DFT results

Mg2Cd2HgSe5 in Imm2 by DFT (r2SCAN) → cell parameter a 4.305 angstrom, unit-cell parameter b 21.49 angstrom, c lattice constant 6.032 angstrom, density ρ 5.171 g/cc, mean nearest-neighbor separation 2.600 angstrom
MgCdO2 in I-42d by DFT-PBEsol → hole eff. mass (directional harmonic avg.) 0.820 mₑ, G_H 30.34 GPa, Young's modulus E in the Hill approximation 83.56 GPa, relative energy vs. the R-3m polymorph 47.92 meV atom⁻¹, Poisson's ratio (Voigt–Reuss–Hill average) 0.377
LiAgSc2Se3Te in P1, No. 1 by N12 → m_e* 1.26 mₑ
CdZn2SeTeS in Cm by DFT-PBEsol → lowest optical-branch frequency at the BZ center (negative for an imaginary mode) 27.19 cm⁻¹